Simulation summary

MgO, Ti_Mg–B_Mg, most stable geometry for each charge state by r2SCAN (remark: not checked against measurements) → transition level above valence band (+3/+2) 2.55 eV, pressure coefficient of the transition level's height above the valence band (+3/+2) -8 meV/GPa, pressure coefficient of the transition level's depth below the conduction band (+3/+2) 69 meV/GPa
aqueous cleavage of the Si-N bond of Si(OSi(OH)3)(OH)2-NHSiH3 (a cluster model of nitride with silica on it) by HF2⁻ with NH4⁺, associative route in 1 M pre-associated etchant with 3 extra explicit solvent waters by ωB97M-V/SMD//B3LYP-D4 (remark: this method missed its lab check) → Gibbs energy of the reactant complex relative to the separated reactants (25 °C) 10.9 kJ/mol, Gibbs energy of the first transition state relative to the separated reactants (Si-F forms, 25 °C) 43.0 kJ/mol, Gibbs energy of the intermediate relative to the separated reactants (adduct, 25 °C) -7.0 kJ/mol, Gibbs energy of the second transition state relative to the separated reactants (Si-N breaks, 25 °C) -4.6 kJ/mol, Gibbs energy of the product complex relative to the separated reactants (25 °C) -33.6 kJ/mol
AsIn [F4̄3m, no. 216], constant hydrostatic P = −2 GPa, (111)[112̄] shear, other σ_ij relaxed, stress and strain referenced to the state under P alone by r2SCAN → distance between the In-As neighbours that the load stretches most (at 17.5% shear strain) 2.704 Å, distance between the In-As neighbours that the load stretches most (at 21% shear strain) 2.713 Å, distance between the In-As neighbours that the load stretches most (at 24.5% shear strain) 2.724 Å, distance between the In-As neighbours that the load stretches most (at 28% shear strain) 2.734 Å, distance between the In-As neighbours that the load stretches most (at 31.5% shear strain) 2.746 Å, distance between the In-As neighbours that the load stretches most (at 35% shear strain) 2.758 Å
fluorinated ZnO(101̄0) in the wurtzite structure, 11.9×10¹⁴ F/cm², ligand transfer F* + SiHCl3 → Cl* + SiHFCl2, which hands Cl to a top Zn atom (originally bonded to 4 F and 1 O), periodic surface cell, 1.34 nm² in area by ωB97M-V//r²SCAN+rVV10 (remark: r2SCAN+rVV10 missed its lab check on barriers; a higher saddle may lie on the way; a more strongly bound state lies off this path; includes a rearrangement after desorption; the saddle covers only a later part of the step; the surface is metastable, as it has a lower form) → overall barrier (largest rise from any state to a later one, desorption included) 0.43 eV
polar Pca2₁ phase of Hf₀.₅Zr₀.₅O₂ with 6.25 cat.% Pr and compensating vacancies on 1.56% of O sites, cell and ions relaxed to zero stress, single Hf₁₅Zr₁₅Pr₂O₆₃ SQS cell, single-domain state, 1 along the long axis, 3 along P measured from the fluorite phase by HSE06 (remark: not checked against measurements) → elastic constant C11 333 GPa, elastic constant C22 380 GPa, elastic constant C33 379 GPa, elastic constant C23 124 GPa, elastic constant C13 99 GPa, elastic constant C12 129 GPa
cleavage of oxygen from surface-bound CH₃CCHC(CH₃)O, with CH₃CCHCCH₃ and O both staying adsorbed, on Ni₂Al₃(101̄1) terminated by aluminum by r²SCAN+rVV10//rev-vdW-DF2 (remark: the same calculation in rev-vdW-DF2 missed its lab check) → activation barrier from the adsorbed reactant 0.39 eV
4H-SiC(0001) (top Si atoms each bonded to one H) after replacing 1.0 H/nm² with Br, removal of one surface atom as SiBr(g), periodic surface cell, 0.98 nm² in area by rev-vdW-DF2//r²SCAN+rVV10 (remark: not checked against measurements; an upper bound; on the hexagonally stacked one of this polytype's two terraces) → removal energy (at the easiest site found, with any ligands taken from the surface) 9.17 eV
amorphous 3:1:2 indium-gallium-zinc oxide, O atom (bonded to 3 In and 1 Zn; 2.47 Å from the defect) at an O vacancy with one H 3.6 Å away (charge -1; as H on metal; the missing O was bonded to 3 In and 1 Ga; the metals nearest to the vacant site are Zn at 1.5 Å, Ga at 1.6 Å, In at 2.5 Å, Zn at 2.8 Å and Zn at 3.5 Å) by r2SCAN (remark: such values missed their lab check; a learned potential made the glass; it may ionize in a larger cell; metals trap two of the electrons, and in HSE06 such forms are almost never as stable as charge +1) → quadrupole coupling C_Q of ¹⁷O 2.02 MHz, field-gradient asymmetry η 0.54
alpha-Al₂O₃ [R3̄c, no. 167], C_O–C_Al, charge 0, spin 1/2, about C1 symmetry, nucleus: O with 4 Al at 1.83 to 2.00 Å, 2.6 Å from the atom with the most spin by r²SCAN on HSE06 geometries → quadrupole coupling eQVzz/h of ¹⁷O 2.24 MHz, net spin on the atom (in its Voronoi cell) 0.057 electrons
gas-phase dissociative ionization e⁻ + GaCl2(OiPr) → GaCl(OiPr) + Cl⁺ + 2 e⁻ by CCSD(T)//ωB97X-D3(BJ) (remark: not checked against measurements) → thermochemical threshold energy at 0 K 17.17 eV
bixbyite In₂O₃(111) with a bridging hydroxyl coverage of 3.4 OH/nm², reaction O-H* + AlCl3 → O-AlCl2* + HCl (first ligand exchange), slab model with a 1.78 nm² lateral cell by r²SCAN+rVV10 (remark: not checked against measurements) → adsorption energy before reaction (negative if bound) -3.23 eV, reaction energy (from the separated reactants to the separated products) -1.71 eV, reaction energy (from the separated reactants to the separated products, at the best site found) -1.90 eV, reaction energy (from the separated reactants to the adsorbed products, before desorption) -2.10 eV, desorption energy of the gaseous product 0.39 eV
Ni₃Si [Pm3̄m, no. 221], La_Ni, element-rich limits at μ_i = μ_i(pure element) or where a vacancy formation energy reaches zero, other compounds neglected by PBEsol on r²SCAN geometries (remark: not checked against measurements) → solution energy (Ni-rich, La from bulk La) 4.10 eV, solution energy (Si-rich, La from bulk La) 3.39 eV
rutile TiO₂ with 1 Lu_Ti and 1 H_i per 16-f.u. cell, space group P1, fully optimized lattice, most stable atomic arrangement found by r²SCAN+rVV10 (remark: not checked against measurements; the rutile cell can't hold a distortion that may lower it; 4f levels left out) → calculated band gap 2.29 eV
monoclinic O₂Zr [P2₁/c, no. 14], Hᵢ–Y_Zr, -1 charge state, S = 1/2, symmetry close to C1 by r²SCAN on HSE06 geometries (remark: this charge is never the stable one) → net spin on all the H atoms 0.01 electrons, net spin on all the O atoms 0.30 electrons, net spin on all the Y atoms 0.00 electrons, net spin on all the Zr atoms 0.69 electrons
aminated monoclinic HfO₂(001) (bridging NH₂: 3.8 nm⁻², bridging OH: 3.8 nm⁻²), C atom (bonded to H, O and 2 C) of intact adsorbed iPrOH, surface coverage 0.95 nm⁻² by PBEsol ΔSCF on r²SCAN+rVV10 geometries (remark: not checked against measurements; the surface is metastable, as it has a lower form) → core-level C 1s binding-energy shift (relative to C bonded to H, O and 2 C in gaseous iPrOH) -0.60 eV
gas-phase dissociative ionization e⁻ + Sc(NH2)(OiPr)2 → Sc(OiPr)2⁺ + NH2 + 2 e⁻ by r²SCAN-D4//ωB97X-D3(BJ) (remark: not checked against measurements) → thermochemical threshold energy at 0 K 9.48 eV
Si₂Ta [P6₂22, no. 180], Nb_Ta, element-rich limits at μ_i = μ_i(pure element) or where a vacancy formation energy reaches zero, other compounds neglected by r2SCAN (remark: not checked against measurements) → solution energy (Ta-rich, Nb from bulk Nb) -0.24 eV, solution energy (Si-rich, Nb from bulk Nb) -1.62 eV
C_O with added F near the a-Al₂O₃/a-InGaZnO₄ interface, 6.3 angstroms inside the InGaZnO₄ (amorphous) from interface 2 by r2SCAN (remark: one site in one model; includes a wider rearrangement of the stack; a lower state of another sort isn't counted; an unsure charge correction; its depth differs with its charge; not checked against measurements) → passivation reaction energy (negative if exothermic) exchanging atoms with F2 molecules (Fermi level at mid-gap of amorphous InGaZnO4) -2.44 eV, passivation reaction energy (negative if exothermic) from HF, releasing 1/2 H2 (Fermi level at mid-gap of amorphous InGaZnO4) 0.38 eV
GaN(10-10), with one NH2 on each top Ga and one H on each top N, O atom (bonded to N and Ga of the surface; accepting an H bond from N) of reacted atomic O (turned into H2NO (with NH2 from the slab, on Ga)), coverage 1.01 per nm² by HSE06 ΔSCF on r²SCAN+rVV10 geometries (remark: not checked against measurements; other products may be lower) → core-level O 1s binding-energy shift (relative to O bonded to 2 H in gaseous H2O) -4.16 eV
polar orthorhombic (Pca21) ZrO2 with La on 6.25% of the cation sites and compensating vacancies on 1.56% of the O sites, (111) film at -3% biaxial strain, one quasi-random Zr30La2O63 cell, uniform polarization reversal with the polar and spacer layers swapping roles by r²SCAN+rVV10 (remark: this method missed its lab check; real films switch at far lower fields) → intrinsic coercive field from the path's steepest slope (forward) 9.2 MV/cm, intrinsic coercive field from the path's steepest slope (backward) 4.0 MV/cm
amorphous 2:1:1 indium-gallium-zinc oxide, In atom (bonded to 5 O; 3.52 Å from the defect) at an O vacancy holding one H (charge -1; as H on metal; the missing O was bonded to 3 In and 1 Zn; nearest metals Zn at 1.7 Å, In at 1.9 Å, In at 2.0 Å, In at 2.4 Å and Ga at 3.7 Å) by r2SCAN (remark: such values missed their lab check, which had only other elements; a learned potential made the glass; it may ionize in a larger cell; metals trap two of the electrons, and in HSE06 such forms are almost never as stable as charge +1; the sign means little, as η is near 1) → quadrupole coupling C_Q of ¹¹⁵In -133 MHz, field-gradient asymmetry η 1
diamond-cubic Ge [Fd-3m], Co on Ge's site, at the measured lattice, charge -1, spin 1, about C3v symmetry, nucleus: Ge with 4 Ge at 2.44 to 2.46 Å, 3.99 Å from the atom with the most spin, mean of 3 alike by r²SCAN on HSE06 geometries (remark: sensitive to the k-mesh; the isotropic part lacks core polarization) → isotropic ⁷³Ge hyperfine coupling a -1.52 MHz, axial ⁷³Ge hyperfine coupling b (A∥ = a + 2b) 0.33 MHz
polar orthorhombic (Pca21) HfO2 with Al on 12.5% of the cation sites and Mo on 6.25% of the cation sites, stress-free, one quasi-random Hf26Al4Mo2O64 cell by PBEsol (remark: not checked against measurements) → mean optical permittivity 5.23
rutile GeO₂, V_Ge–W_Ge, minimum-energy geometry along the jump path by PBEsol (remark: not checked against measurements) → relaxation volume (charge -2, Fermi level at the valence band top) 11.0 Å³, relaxation volume (charge -2, Fermi level at the conduction band bottom) -5.5 Å³
the reaction Si2H6* → SiH3SiH2* + H* on Si-terminated Mo3Si(110) precovered with 5.9 I per nm², 1.35 nm² cell by optB88-vdW//rev-vdW-DF2 (remark: the same calculation in rev-vdW-DF2 missed its lab check on clean surfaces' barriers; getting through the layer probably has a higher barrier; it binds differently on the clean surface) → energy of the transition state less that on the clean surface, both relative to the gas 1.57 eV
amorphous 3:1:1 indium-gallium-zinc oxide, O atom (bonded to 1 In and 2 Ga; 3.14 Å from the defect) at an O vacancy with one H 2.7 Å away (charge -1; as H on metal; the missing O was bonded to 2 In and 1 Ga; the metals nearest to the vacant site are In at 1.5 Å, Ga at 1.7 Å, In at 2.9 Å, Zn at 3.2 Å and In at 3.3 Å) by HSE06 on r²SCAN geometries (remark: such values missed their lab check; a learned potential made the glass; metals trap two of the electrons, and in HSE06 such forms are almost never as stable as charge +1; includes a lasting rearrangement of the glass) → quadrupole coupling C_Q of ¹⁷O 5.04 MHz
the gas-phase insertion Al(CH3)2Cl + GeH2 → Al(GeH2Cl)(CH3)2 by ωB97X-D3(BJ) (remark: the bond is only partly broken in the product) → reaction entropy at 298 K and 1 bar -160.5 J/(mol K), zero-point contribution to the reaction enthalpy 13.7 kJ/mol
amorphous 3:2:1 indium-gallium-zinc oxide, In atom (bonded to 4 O; to 6 O without the defect; 3.55 Å from the defect) at an O vacancy (charge +2; the missing O was bonded to 1 In and 2 Ga; nearest metals Ga at 1.9 Å, Ga at 2.1 Å, In at 2.1 Å, In at 3.3 Å and Ga at 3.5 Å) by r2SCAN (remark: such values missed their lab check, which had only other elements; a learned potential made the glass; includes a lasting rearrangement of the glass; the sign means little, as η is near 1) → quadrupole coupling C_Q of ¹¹⁵In -346 MHz, field-gradient asymmetry η 0.99
α-cristobalite SiO2(101) with 4.9 single silanols per nm², band of the skeletal bend at CH bonded to two C and Zr (mixed with the bend of CH bonded to two C and Zr; skeletal bend at Zr bonded to five C, two N and O; the higher in wavenumber of 2 such; 2 modes per cell) at the reacting site after the step O-SiMe3* + ZrCp(NMe2)3 → O-Zr(C5H5)(NMe2)2* + SiMe3(NMe2) (earlier: SiMe3(NMe2) binds at O-H and loses NMe2 as HNMe2), 1.6 nm² cell by r²SCAN+rVV10 (remark: not checked against measurements; the product may have lower forms) → infrared intensity (per cell, field normal to the surface) 0.3 km/mol
ScBr₃_ads + H_ads → ScBr₂_ads + HBr_ads on mixed Al/Sc-terminated Al₃Sc(111) pre-covered with 10.3 H per nm², slab area 1.16 × 10⁻¹⁴ cm² per cell by r²SCAN+rVV10//rev-vdW-DF2 (remark: the same calculation in rev-vdW-DF2 missed its lab check on clean surfaces' barriers; the layer rearranges into a higher form than its reference, and a lower one may exist; the path's real top is probably higher; only an estimate, as no saddle converged) → activation barrier from the separately adsorbed reactants 2.51 eV
amorphous 1:2:1 indium-gallium-zinc oxide, O atom (neighbours Ga at 1.89 Å (which has 4 O), Ga at 1.90 Å (4 O), Ga at 1.96 Å (3 O); 2.48 Å from the defect) at an O vacancy holding one H (charge 0; as H on metal; the missing O was bonded to 1 In, 1 Ga and 1 Zn; nearest metals Ga at 1.8 Å, Zn at 2.2 Å, In at 2.5 Å, Zn at 3.2 Å and Ga at 3.2 Å) by HSE06 on r²SCAN geometries (remark: not checked against measurements; a learned potential made the glass; this form is never the stable one in HSE06) → isotropic ¹⁷O hyperfine coupling -115 MHz, principal ¹⁷O hyperfine value (smallest in size) -103 MHz, principal ¹⁷O hyperfine value (middle in size) -103 MHz, principal ¹⁷O hyperfine value (largest in size) -138 MHz
Si dangling bond with N_2O back-bonds and its Si swapped for As, in the interface region of Si₂N₂O on a Si(001) substrate, 3.4 angstroms inside the Si₂N₂O (amorphous) from interface 2 by HSE06 (remark: one site in one model; one charge is only metastable; this method missed its lab check) → transition level above valence band of Si (0/-1) 2.19 eV